Computed values

DFT (r2SCAN) run on Y6In5Ga intermetallic in Cmmm, no. 65 finished: G = 23.9 GPa, Young's modulus = 63.7 GPa, Poisson's ratio = 0.33, ρ = 6.30 g/cc, modulus of hydrostatic compression = 62.1 GPa, universal elastic anisotropy index = 5.2
DFT (r2SCAN) run on Ti3Ni2Rh in P2/m finished: G = 51.9 GPa, Young's modulus = 142 GPa, Poisson's ratio = 0.37, ρ = 7.29 g/cc, modulus of hydrostatic compression = 177 GPa, universal elastic anisotropy index = 0.70
r²SCAN+rVV10 run on C4H4N4O2Zn in P21/c finished: G = 10.2 GPa, Young's modulus = 26.0 GPa, Poisson's ratio = 0.27, ρ = 2.32 g/cc, modulus of hydrostatic compression = 17.0 GPa, universal elastic anisotropy index = 1.4
DFT (r2SCAN) run on LiTlZn2O4 (lithium thallium zinc oxide) in I-42m, no. 121 finished: G = 28.5 GPa, Young's modulus = 78.1 GPa, Poisson's ratio = 0.37, ρ = 6.66 g/cc, modulus of hydrostatic compression = 101 GPa, universal elastic anisotropy index = 2.7
DFT (r2SCAN) run on LaRuAs2 in I4/mmm finished: G = 56.4 GPa, Young's modulus = 142 GPa, Poisson's ratio = 0.26, ρ = 7.51 g/cc, modulus of hydrostatic compression = 97.7 GPa, universal elastic anisotropy index = 0.12
DFT (r2SCAN) run on Ca2Pd2Au intermetallic in Immm, no. 71 finished: G = 25.4 GPa, Young's modulus = 68.7 GPa, Poisson's ratio = 0.35, ρ = 7.55 g/cc, modulus of hydrostatic compression = 75.0 GPa, universal elastic anisotropy index = 1.1
DFT (r2SCAN) run on Pd4Pt3 intermetallic in C2/m, no. 12 finished: G = 48.8 GPa, Young's modulus = 136 GPa, Poisson's ratio = 0.39, ρ = 15.6 g/cc, modulus of hydrostatic compression = 212 GPa, universal elastic anisotropy index = 3.1
r²SCAN+U run on Li2FeBr4 (lithium iron bromide) in Cmmm, no. 65 finished: G = 13.9 GPa, Young's modulus = 34.5 GPa, Poisson's ratio = 0.25, ρ = 3.94 g/cc, modulus of hydrostatic compression = 22.2 GPa, universal elastic anisotropy index = 0.28
DFT (r2SCAN) run on Sc4RhPd3 in P4/mmm finished: G = 38.1 GPa, Young's modulus = 104 GPa, Poisson's ratio = 0.36, ρ = 7.13 g/cc, modulus of hydrostatic compression = 128 GPa, universal elastic anisotropy index = 0.34
DFT (r2SCAN) run on Ag4RhF7 (silver rhodium fluoride) in F-43m, no. 216 finished: G = 3.7 GPa, Young's modulus = 11.0 GPa, Poisson's ratio = 0.47, ρ = 5.02 g/cc, modulus of hydrostatic compression = 66.2 GPa, universal elastic anisotropy index = 0.05
DFT (r2SCAN) run on KNaNbO5Pr in P4/nmm, no. 129 finished: G = 39.4 GPa, Young's modulus = 102 GPa, Poisson's ratio = 0.29, ρ = 4.55 g/cc, modulus of hydrostatic compression = 79.8 GPa, universal elastic anisotropy index = 0.69
DFT (r2SCAN) run on SrPtGa6 in P4/mmm finished: G = 32.9 GPa, Young's modulus = 86.6 GPa, Poisson's ratio = 0.32, ρ = 7.50 g/cc, modulus of hydrostatic compression = 77.9 GPa, universal elastic anisotropy index = 0.13
DFT (r2SCAN) run on Y3Ga2Al7 intermetallic in Cmmm, no. 65 finished: G = 55.2 GPa, Young's modulus = 135 GPa, Poisson's ratio = 0.22, ρ = 4.16 g/cc, modulus of hydrostatic compression = 79.9 GPa, universal elastic anisotropy index = 0.25
DFT (r2SCAN) run on MgTi3N in Cmcm finished: G = 56.5 GPa, Young's modulus = 144 GPa, Poisson's ratio = 0.27, ρ = 4.01 g/cc, modulus of hydrostatic compression = 95.8 GPa, universal elastic anisotropy index = 2.1
r²SCAN+rVV10 run on SrAl2SiS6 in C2/c finished: G = 11.1 GPa, Young's modulus = 29.8 GPa, Poisson's ratio = 0.34, ρ = 2.45 g/cc, modulus of hydrostatic compression = 29.8 GPa, universal elastic anisotropy index = 5.3
DFT (r2SCAN) run on V5S6 in P-31c finished: G = 67.5 GPa, Young's modulus = 162 GPa, Poisson's ratio = 0.20, ρ = 4.13 g/cc, modulus of hydrostatic compression = 89.3 GPa, universal elastic anisotropy index = 0.44
DFT (r2SCAN) run on Zr2Ni3 intermetallic in Fdd2, no. 43 finished: G = 38.4 GPa, Young's modulus = 107 GPa, Poisson's ratio = 0.39, ρ = 7.92 g/cc, modulus of hydrostatic compression = 155 GPa, universal elastic anisotropy index = 1.1; vs measured: Zr2Ni3 (amorphous): density = 7.81 g/cm³
r²SCAN+U run on K2NiF4-type F4FeK2 finished: G = 20.7 GPa, Young's modulus = 54.5 GPa, Poisson's ratio = 0.31, ρ = 3.11 g/cc, modulus of hydrostatic compression = 48.5 GPa, universal elastic anisotropy index = 0.93
DFT (r2SCAN) run on Sc4Ti3O12 (scandium titanium oxide) in P1, no. 1 finished: G = 84.4 GPa, Young's modulus = 219 GPa, Poisson's ratio = 0.30, ρ = 4.21 g/cc, modulus of hydrostatic compression = 179 GPa, universal elastic anisotropy index = 0.63
r²SCAN+rVV10 run on Cs3KAg2Sb2 in Pm finished: G = 6.9 GPa, Young's modulus = 18.4 GPa, Poisson's ratio = 0.33, ρ = 4.76 g/cc, modulus of hydrostatic compression = 17.7 GPa, universal elastic anisotropy index = 2.3
DFT (r2SCAN) run on Zr2PdGa intermetallic in Amm2, no. 38 finished: G = 45.9 GPa, Young's modulus = 123 GPa, Poisson's ratio = 0.34, ρ = 7.79 g/cc, modulus of hydrostatic compression = 128 GPa, universal elastic anisotropy index = 1.5
DFT (r2SCAN) run on Ca2UO5 in P21/c finished: G = 36.1 GPa, Young's modulus = 96.7 GPa, Poisson's ratio = 0.34, ρ = 5.67 g/cc, modulus of hydrostatic compression = 99.0 GPa, universal elastic anisotropy index = 1.3; vs measured: density = 5.55 g/cm³ (294.65 K)
DFT (r2SCAN) run on Sr2Pd4CuP3 in P-4m2 finished: G = 32.8 GPa, Young's modulus = 89.3 GPa, Poisson's ratio = 0.36, ρ = 7.00 g/cc, modulus of hydrostatic compression = 107 GPa, universal elastic anisotropy index = 0.45
DFT (r2SCAN) run on Hf2ZrInN (hafnium zirconium indium nitride) in P4/mmm, no. 123 finished: G = 59.9 GPa, Young's modulus = 159 GPa, Poisson's ratio = 0.32, ρ = 10.7 g/cc, modulus of hydrostatic compression = 149 GPa, universal elastic anisotropy index = 0.89
r²SCAN+U run on Y2Cr2O7 (yttrium chromium oxide) in I4_1/a, no. 88 finished: G = 99.3 GPa, Young's modulus = 257 GPa, Poisson's ratio = 0.29, ρ = 5.32 g/cc, modulus of hydrostatic compression = 209 GPa, universal elastic anisotropy index = 0.07
DFT (r2SCAN) run on CrTa2Se4 (chromium tantalum selenide) in C2/m, no. 12 finished: G = 46.7 GPa, Young's modulus = 118 GPa, Poisson's ratio = 0.26, ρ = 8.74 g/cc, modulus of hydrostatic compression = 82.1 GPa, universal elastic anisotropy index = 0.54
DFT (r2SCAN) run on Zr3Pd4Bi2Sb2 (zirconium palladium bismuth antimonide) in I-42m, no. 121 finished: G = 42.0 GPa, Young's modulus = 111 GPa, Poisson's ratio = 0.32, ρ = 8.72 g/cc, modulus of hydrostatic compression = 106 GPa, universal elastic anisotropy index = 0.18
DFT (r2SCAN) run on La2NiN3 (lanthanum nickel nitride) in Immm, no. 71 finished: G = 82.8 GPa, Young's modulus = 211 GPa, Poisson's ratio = 0.27, ρ = 7.12 g/cc, modulus of hydrostatic compression = 155 GPa, universal elastic anisotropy index = 0.10
DFT (r2SCAN) run on MgGaAlO4 (magnesium gallium aluminum oxide) in P4_122, no. 91 finished: G = 117 GPa, Young's modulus = 294 GPa, Poisson's ratio = 0.26, ρ = 4.55 g/cc, modulus of hydrostatic compression = 206 GPa, universal elastic anisotropy index = 0.51
DFT (r2SCAN) run on La2Ni4AlGe3 in P-4m2 finished: G = 46.2 GPa, Young's modulus = 123 GPa, Poisson's ratio = 0.33, ρ = 7.35 g/cc, modulus of hydrostatic compression = 118 GPa, universal elastic anisotropy index = 0.59
DFT (r2SCAN) run on CuAuSb (copper gold antimonide) in P4/nmm, no. 129 finished: G = 23.6 GPa, Young's modulus = 65.7 GPa, Poisson's ratio = 0.39, ρ = 11.3 g/cc, modulus of hydrostatic compression = 102 GPa, universal elastic anisotropy index = 0.16
r²SCAN+U run on CoTeO4 in P21/c finished: G = 89.3 GPa, Young's modulus = 226 GPa, Poisson's ratio = 0.26, ρ = 6.18 g/cc, modulus of hydrostatic compression = 155 GPa, universal elastic anisotropy index = 1.3